Simulation summary

| compound | system | method | remark | reactive adsorption energy from the gas (negative if exothermic) [eV] |
|---|---|---|---|---|
| MoO2Cl2 on a clean silicon (100) surface, p(2×2) reconstruction with asymmetric (buckled) dimers | coverage 0.85 per nm², reacted: split into MoO2Cl (on Si) and Cl (on Si), 1 Mo-Cl bond opened | HSE06-D3//r²SCAN+rVV10 | the same calculation in r2SCAN+rVV10 missed its lab check; other products may be lower | -4.59 |
| SOCl2 adsorbed on α-cristobalite SiO2(101) with 2.4 OSiMe3 and 2.4 OH per nm² | coverage 0.61 per nm², reacted: CH3SOCl2 (with CH3 from the surface, on Si) | ωB97M-V//r²SCAN+rVV10 | not checked against measurements; one of several forms of this termination; other products may be lower | -0.92 |